r2SCAN+D3(BJ) gives the silver gold sulfide AgAuS2 (C2/m) a shortest Ag–neighbor distance in the first coordination shell of 2.444 Å and a longest Ag–neighbour distance in the first coordination sphere of 2.444 Å.